Computed values

| crystal | space group | case | theory | remark | result |
|---|---|---|---|---|---|
| Zr3GeO8 | I-42m | neutral O_i center, 24-atom cell, μi = μi(pure element) | HSE06 | doubtful: it includes the strain energy of another functional's geometry | defect formation energy 2.4 eV |
| Mg3WN3 | Cmcm | (001) surface, 4.4 Å film | vdW-DF-cx | - | electron affinity 2.6 eV |